DFT results

According to optB88-vdW//rev-vdW-DF2, the reaction Ru(C6H6)(tmm)* → Ru(CH2C(CH)CH2)(C6H6)* + H* on Ru(0001) precovered with 3.1 tmm per nm² (1.59 nm² cell, tmm: trimethylenemethane) (remark: the same calculation in rev-vdW-DF2 missed its lab check on clean surfaces' barriers; it binds differently on the clean surface) has a ΔETS relative to the clean surface (gas-phase reference for both) of 2.53 eV.
According to RPBE//rev-vdW-DF2, the conversion of surface-bound HCOOH to surface-bound CHOH and one O adatom on Ir(111) with acac preadsorbed at an areal density of 3.1 nm⁻² (1.61 nm² cell, acac: acetylacetonate) (remark: the layer has a lower arrangement that the search missed; counts from the reactant's rearranged layer; the top may be too high, as its layer is in a higher form than the reactant's; the search may have missed a lower arrangement of the layer; it binds differently on the clean surface; the clean surface's cell may differ in width) has a ΔETS relative to the clean surface (gas-phase reference for both) of 1.67 eV.
According to rev-vdW-DF2, CH₃CH(CH₃)OH* → CH₃C(CH₃)OH* + H* on Rh(111) with 2.5 nm⁻² of preadsorbed N,N'-dimethylacetamidinate (1.57 nm² cell, Me-amd: N,N'-dimethylacetamidinate) (remark: this method missed its lab check on clean surfaces' barriers; it binds differently on the clean surface; the clean surface's cell may differ in width) has a ΔETS relative to the clean surface (gas-phase reference for both) of 0.28 eV.
According to rev-vdW-DF2, CH₃OH* dissociating to CH₃* + OH* on Mo(110) carrying 2.3 preadsorbed (EtCp) per square nanometre (1.75 nm² cell) (remark: this method missed its lab check on clean surfaces' barriers; it binds differently on the clean surface; the clean surface's cell may differ in width) has a ΔETS relative to the clean surface (gas-phase reference for both) of 0.45 eV.